Compound	Symmetry	System	Method	Remark	Result
Hf1 O4 Zr1	Pc, #7	substitutional aluminum impurity at the hafnium site adjacent to hydrogen in an interstitial position (Al_Hf–H_i), polar orthorhombic phase, Hf and Zr in alternate (001) planes, charge +1, spin 1/2, about C1 symmetry, nucleus: H with 1 O at 0.98 Å and 1 Zr at 2.45 Å, part of the defect, 3.08 Å from the atom with the most spin	HSE06 hybrid DFT	a lower, rearranged state exists	¹H isotropic hyperfine coupling constant 1.17 MHz; ¹H anisotropic hyperfine constant b (A∥ = a + 2b) 4.19 MHz; ∫(ρ↑ − ρ↓) dV over the atom's Voronoi cell 0.004 electrons; p contribution to the site's PAW-sphere spin magnetisation 0.001 electrons
diamond cubic Si	-	substitutional silver dopant adjacent to hydrogen in an interstitial position (Ag_Si–H_i), charge 0, spin 1, about C3v symmetry, nucleus: H with 1 Si at 1.49 Å and 1 Ag at 1.96 Å, part of the defect, 3.16 Å from the atom with the most spin	HSE06 hybrid DFT	not fully relaxed	¹H isotropic hyperfine coupling constant 0.13 MHz; ¹H anisotropic hyperfine constant b (A∥ = a + 2b) 0.58 MHz; ∫(ρ↑ − ρ↓) dV over the atom's Voronoi cell 0.042 electrons